Calculated properties

compound; symmetry; theory; result
EuCrF6; Fm-3m; r²SCAN+U; "density of states effective mass for electrons 25 m0; effective density of states at the conduction band edge at 300 K 3e+21 cm^-3; energy separation to the next conduction band of the same spin 3.58 eV; energy separation to the opposite-spin conduction band minimum 3.82 eV; hole eff. mass 16 m0; mdh* 27 m0"
SrCu₂SbAs; P4/nmm; DFT (r2SCAN); "real relative permittivity (n² − k²) at 633 nm 3.2; ε″(633 nm) 4.1"